Within r2SCAN+U+rVV10 shifted to the HSE06 gap, Cr2O2BrF (Pmm2) is found to have a long-wavelength refractive index of 2.07, an ion-clamped dielectric constant of 4.29, a real part of the complex refractive index at 589 nm of 2.15, a Δn(λ → ∞) of 0.112, a Δn at 589 nm of 0.128 and an Abbe number (ν_d) of 18. BaSbF6 (C2/m) was studied in r2SCAN shifted to the HSE06 gap, where its long-wavelength refractive index equals 1.57, its ion-clamped dielectric constant equals 2.46, its real part of the complex refractive index at 589 nm equals 1.09, its Δn(λ → ∞) equals 0.005, its Δn at 589 nm equals 0.014 and its direct-transition absorption onset at α = 1 × 10⁴ cm⁻¹ equals 1.67 eV.